[r2SCAN+D3(BJ)] VSn2S6 (R-3), sheet, 2 layers: mean NN distance = 2.406 Å, thickness excluding van der Waals radii = 8.477 Å, mean interlayer d-spacing = 5.680 Å
[MS-B86bl] Mn₂TaHf (P4/mmm), Zr-for-Hf substitution (Zr_Hf), 1 in 8 (remark: doubtful: it includes the strain energy of another functional's geometry): substitution energy E_sub = 0.29 eV
[PET-OMat-S (machine-learned potential)] AlCoTi (I4mm), neutral vacancy on the Al sublattice (V_Al), 27-atom cell, from the pure elements: E_f = 2.73 eV
[HSE] ZnPt₅Ta₄ (101) (P4/mmm), 11.1 Å film: N(E) within ~0.2 eV of EF = 0.454 states/eV per atom
[GGA-PBEsol] NiIr₉V₂ (P4/mmm), neutral vacancy on the Ir sublattice (v_Ir) (site 2 of 4), 48-atom cell: N(E) within ~0.4 eV of EF = 0.912 states/eV per atom
[DFT-LDA] AlCuRu (F-43m): heat of formation = 0.24 eV per atom
[r2SCAN+D3(BJ)] HfTaSn2S8 (C2/m): cell parameter a = 24.40 Å, b-axis length = 3.569 Å, c-axis lattice parameter = 6.201 Å
[PBEsol+DMFT] L12 FePd3 (Pm-3m), Sb substituting for Fe, 25% Sb: max. long-lived d moment (PM state) = 3.010 Bohr magnetons, maximum equal-time d-shell moment = 3.110 Bohr magnetons
[PBEsol+DMFT] Hg₅Mn₂, film with its surfaces parallel to the (100) planes, about 10 Å thick, with Au for the outermost Hg: max. long-lived d moment (PM state) = 3.813 Bohr magnetons, maximum equal-time d-shell moment = 3.881 Bohr magnetons
[HSE] PbSnLa₄O₁₀ (P2/m): calculated VBM–CBM gap = 2.79 eV
[r2SCAN+SOC] Nb₂TaGe₂ (P4/mbm): N(E) within ~0.4 eV of EF = 0.503 states/eV per atom
[r²SCAN] Zr₃Y₅N₈ (R-3m), Ta-for-Zr substitution (Ta_Zr), 1 in 6: cell parameter a = 6.694 Å, c-axis lattice parameter = 16.49 Å, mean distance between the dopant and its 6 nearest neighbours = 2.239 Å, volumetric strain based on volume per atom = -1.091 %
[AM05] LaK₂RbBr₆ (R3): calculated largest spacing between adjacent energy levels near the Fermi level = 4.083 eV, calculated energy gap between occupied and unoccupied states = 4.083 eV
[r²SCAN] SnPd₄Mg₅ (110) (P4/mmm), 4.4 Å film: mean NN distance = 2.696 Å, separation of the film's two opposite outermost atomic planes = 2.579 Å, minimum atomic pair distance r_min = 2.625 Å
[r²SCAN] WNb₂, film with its surfaces parallel to the (001) planes, about 10 Å thick, with Mo for the outermost Nb: N(E) within ~0.2 eV of EF = 1.442 states/eV per atom
[mBEEF] AlZnAg₂F₇ weberite, Hg-for-Ag substitution (Hg_Ag) (8-fold site), 1 in 8: total magnetic moment per cell = 1 Bohr magnetons, maximum atom-resolved spin moment = 0.515 Bohr magnetons
[PBEsol+U] AlDy (110) (Pm-3m), 10.1 Å film: vacuum work function = 3.18 eV
[GFN1-xTB (tight binding)] ordered PbS₀.₂₅Te₀.₇₅ (P4/mmm): atomic volume = 28.5 Å^3/atom
[GGA-PBEsol] calcium nitride (10-11) (P-3m1), 14.8 Å film: electron affinity (EA) = 1.49 eV
[HSE] ScY₃O₆ (R-3), S-for-O substitution (S_O) (site 2 of 2), 1 in 24: cell parameter a = 9.444 Å, c-axis lattice parameter = 11.11 Å, mean distance between the dopant and its 4 nearest neighbours = 2.622 Å, volumetric strain based on volume per atom = 1.595 %
[r2SCAN+SOC] Al₄AgMgBa₂ (C2/m): N(E) within ~0.4 eV of EF = 0.608 states/eV per atom
[HSEsol] Al₂Cr, film with its surfaces parallel to the (001) planes, about 12 Å thick: calculated VBM–CBM gap = 0.00 eV
[HSE] AlGa₂As₃ (100) (C2), 18.0 Å film: calculated VBM–CBM gap = 1.54 eV
[HSE] YAu2Al4Si (P4/nmm), Cu substituting for Au (5-fold site), 1 in 8: N(E) within ~0.4 eV of EF = 0.181 states/eV per atom
[r2SCAN+D3(BJ)-ATM] CuPdHf (P4/nmm), neutral H interstitial (Hᵢ), 24-atom cell, from the pure elements (remark: doubtful: it includes the strain energy of another functional's geometry): E_f = 0.25 eV
[r²SCAN] WNiP (P31m), S substituting for P (3-fold site), 1 in 9: substitution energy E_sub = 1.88 eV
[HSE] TiNbMo2Al12 (I4/mmm), neutral Mo-on-Al antisite (next to 8 Al, 2 Nb and 2 Ti), 32-atom cell, from the pure elements (remark: doubtful: it includes the strain energy of another functional's geometry): E_f = 1.64 eV
[GGA-PBEsol] Pt₃V (311) (Pm-3m), 4.7 Å film: mean NN distance = 2.423 Å, separation of the film's two opposite outermost atomic planes = 3.064 Å, minimum atomic pair distance r_min = 2.328 Å
[MS-PBEl] Cu₃Ir₄O₁₂ (Im-3): N(E) within ~0.4 eV of EF = 0.727 states/eV per atom
[r²SCAN] ordered GaP₀.₅As₀.₅ (010) (P2₁/m), 5.9 Å film: electron affinity (EA) = 4.83 eV
[HSE] ZrCu₃NaSe₂S₂ (Cmm2) (remark: doubtful: the cell is unstable against strain in DFT): Voigt–Reuss–Hill shear modulus = 14.43 GPa, Hill Young's modulus EH = 38.64 GPa, Hill-averaged Poisson ratio = 0.338, longitudinal wave velocity of the polycrystalline aggregate = 3.716 km/s, shear sound speed (polycrystalline) = 1.837 km/s, Debye temperature from elastic wave velocities = 216.7 K
[GGA-PBEsol] Ni₅PdFe₄ (110) (Pmmm), 4.1 Å film: surface energy per unit area = 2.27 J/m2